[HISS+SOC] Cs2AgCuBr6(100) surface [I4/mmm], slab thickness = 3.7 Å: calculated minimum direct energy gap = 1.511 eV